Computed values

r2SCAN+rVV10 predicts that the band of the wag of NH2 bonded to Mo (mixed with the Mo-N stretch of NH2 bonded to Mo; one mode per cell) at the reacting site after the step O-MoCl4* + NH3 → O-MoCl3(NH2)* + HCl (earlier: MoCl5 binds at O-H and loses Cl as HCl) on α-cristobalite SiO$_2$(101) with a single-silanol density of 4.9 nm⁻² (1.6 nm² supercell) (remark: the product may have lower forms; less sure, as it couples to atoms that were held) has an assigned motion's contribution to the vibrational band of 56 %.